First-principles data

formula; case; theory; remark; maximum harmonic vibrational wavenumber [cm^-1]
[Fe(C4H3O6)(H2O)3] species in an aqueous medium; "octahedral, sextet, ligand bound by 1 alcohol O and 2 carboxyl O, protonated at alcohol O; ligand, in any protonation state: L-tartrate"; B3LYP-D4/C-PCM with no outer waters; -; 3824
[NiCl2(H2O)4]+ in aqueous media; octahedral, S = 1/2; B3LYP-D4/C-PCM with no outer waters; spin-contaminated; 3820
In(CN)(H2O)6²⁺ (aq); "pentagonal bipyramidal, singlet, ligand bound by 1 C; ligand, in any protonation state: cyanide"; B3LYP-D4/C-PCM with no outer waters; -; 3817
aqueous [Ru(C3H2O4)(H2O)4]⁺; "octahedral, doublet, ligand bound by 2 carboxyl O; ligand, in any protonation state: malonate"; B3LYP-D4/C-PCM with no outer waters; -; 3790
triply charged cation [Mn(NH3)6]³⁺ in water; octahedron, 2S+1 = 5; B3LYP-D4/C-PCM with no outer waters; -; 3558
aqueous [Ti(C6H5O7)(OH)3]²⁻ ion; "distorted octahedral, singlet, ligand bound by 1 alcohol O and 2 carboxyl O, protonated at carboxyl O; ligand, in any protonation state: citrate"; B3LYP-D4/C-PCM with no outer waters; -; 3813
aqueous [Si(C2H3O2)(OH)4]⁻; "trigonal bipyramidal, singlet, ligand bound by 1 carboxyl O; ligand, in any protonation state: acetate"; B3LYP-D4/C-PCM with no outer waters; -; 3828
[PtCl3(OH)2(H2O)]- (solvent: water); singlet state, octahedral geometry; B3LYP-D4/C-PCM with no outer waters; a species may have a lower form; 3751